DFT results

crystal; symmetry; functional; result
Na3Ca2MoO6; C2/m; r²SCAN+U; average spin moment per Mo atom including induced moments 1 μB
BaAg2SbCl8; P-1; r²SCAN+rVV10; "first-neighbor distance r(Ag–Cl) 2.52 Å; first-neighbor distance r(Sb–Cl) 2.56 Å; first-neighbor distance r(Ba–Cl) 2.99 Å"